{"formula": "Sn2ZrS6", "case": "free-standing 2D crystal", "xc": "LDA", "calculated band gap [eV]": 0.8}
{"formula": "manganese sulfide (MnS)", "sg": "R-3m, No. 166", "case": "-0.8% uniaxial strain along [0001]", "xc": "PBE", "mean transverse strain [%]": 0.229}
{"formula": "Hg5MgSe3Te3", "sg": "P3m1, No. 156", "xc": "PBEsol", "density [g/cm³]": 7.286, "mean distance to the nearest neighbour [Å]": 2.692, "lattice constant a [Å]": 4.456, "mean distance from the Hg site to its 4 nearest neighbours [Å]": 2.742}
{"formula": "ZrHf3O8", "sg": "Amm2, No. 38", "case": "+0.75% biaxial strain in the (010) plane", "xc": "PBEsol", "longest distance from Hf to its first shell of neighbours [Å]": 2.064, "strain normal to the (010) plane [%]": -0.584}